Calculated properties

gas-phase ion-pair formation e⁻ + RhMe → Rh⁺ + CH3⁻ + e⁻ / r²SCAN-D4//ωB97X-D3(BJ) (remark: not checked against measurements; a ground state's spin is unsure; an atom's spin-orbit lowering may be too small) / thermochemical threshold at 0 K: 10.15 eV